Q: What does SevenNet-0+D3(BJ) (machine-learned potential) give for Bi₂Sb₂S₃Se₃ in Pmc2₁ (remark: without LO-TO splitting)?
A: The highest-frequency Γ mode without LO–TO splitting is 253 cm^-1.

Task: estimate the DFT-PBEsol result for Ru₃Co₂Ni in P3m1 (remark: without LO-TO splitting).
Answer: highest-frequency Γ mode without LO–TO splitting 295 cm^-1